| formula | space group | case | functional | conduction-band effective mass [m_e] |
|---|---|---|---|---|
| Zn2LaBiO6 | R-3 | +5.4% shear strain between [11-20] and [1-100] | GGA-PBEsol | 0.46 |